Task: estimate the r²SCAN-L result for hexagonal ordered Mg₀.₂Hg₀.₈S in #186.
Answer: calculated direct gap Eg,dir 0.190 eV

Q: What does r²SCANh give for orthorhombic TaY₃Se₇ in #63?
A: The calculated direct gap Eg,dir is 1.170 eV.